DFT results

Hg2GeSiP4 (space group I-4, No. 82) was studied in r2SCAN meta-GGA, where its first-neighbor distance r(Si–P) equals 2.26 angstrom, its first-neighbor distance r(Ge–P) equals 2.34 angstrom and its first-neighbor distance r(Hg–P) equals 2.55 angstrom.
HoSeF (space group Pnma, No. 62) was studied in r2SCAN meta-GGA, where its first-neighbor distance r(Ho–F) equals 2.26 angstrom and its first-neighbor distance r(Ho–Se) equals 2.82 angstrom.
Within r²SCAN+rVV10, PdK4P2S8 (space group P-1, No. 2) is found to have a first-neighbor distance r(P–S) of 2.01 angstrom, a first-neighbor distance r(Pd–S) of 2.35 angstrom and a first-neighbor distance r(K–S) of 3.08 angstrom.
Sc2Pt2O7 (space group Fd-3m, No. 227) was studied in r2SCAN meta-GGA, where its first-neighbor distance r(Pt–O) equals 2.00 angstrom and its first-neighbor distance r(Sc–O) equals 2.13 angstrom.
Cu4NaAs2 (space group R-3m, No. 166) was studied in r2SCAN meta-GGA, where its first-neighbor distance r(Cu–As) equals 2.41 angstrom and its first-neighbor distance r(Na–As) equals 3.10 angstrom.
YGd7O12 (space group I212121, No. 24) was studied in r2SCAN meta-GGA, where its first-neighbor distance r(Y–O) equals 2.26 angstrom and its first-neighbor distance r(Gd–O) equals 2.28 angstrom.
Within r2SCAN meta-GGA, AlAu (space group Pnma, No. 62) is found to have a first-neighbor distance r(Au–Al) of 2.59 angstrom.
V3NiS6 (space group P-1, No. 2) was studied in r2SCAN meta-GGA, where its first-neighbor distance r(V–S) equals 2.31 angstrom and its first-neighbor distance r(Ni–S) equals 2.38 angstrom.